Simulation summary

- PbMgS$_2$ [P3m1, #156], at 2 GPa: PBEsol hole mass (harmonic mean over directions) 0.588 m_e
- MgAl2Ga [I-4m2]: PBEsol calculated band gap 0.00 eV
- Zr$_5$Ge [P$\bar{6}$2m, #189]: PBEsol volume 20.9 Å³/atom
- Rh$_4$BiP$_3$S$_4$ [R3, #146], P1 order with 50% unlike pairs: PET-OMAD-S+D3(BJ) (machine-learned potential) energy relative to the R3 order -0.855 meV/atom
- Cu$_4$In$_4$Se$_7$S [Imm2, #44]: PET-MAD-S 1.6 (machine-learned potential) formation energy -0.56 eV/atom
- ZrTa$_2$SiC$_4$ [R3m, #160]: r²SCAN lattice constant a 3.141 Å, lattice constant c 30.81 Å, density 10.02 g/cm³, mean distance to the nearest neighbour 2.179 Å
- Pb$_2$Hg$_2$S$_3$Te [Pmmm, #47]: r²SCAN formation energy -0.30 eV/atom
- Sc4HgP4Te [R3m]: HSE06 formation energy -1.07 eV/atom
- BaCaAsH [P6$_3$mc, #186]: DD-RSH-CAM calculated smallest direct gap 2.703 eV
- Fe$_2$Rh$_5$Cu [I4/mmm, #139]: PBEsol formation energy 0.02 eV/atom
- Zr$_4$TlCdC$_2$ [P$\bar{6}$m2, #187]: r²SCAN density 7.921 g/cm³, mean distance to the nearest neighbour 2.525 Å, lattice constant a 3.358 Å, lattice constant c 15.15 Å, mean distance from the Tl site to its 6 nearest neighbours 3.188 Å
- HBr phase III [Cmc21], -1.2% biaxial strain in the (001) plane: rev-vdW-DF2 hole mass (harmonic mean over directions) 1.135 m_e, energy relative to the unstrained cell 0.336 meV/atom, mean in-plane stress, positive in tension -0.137 GPa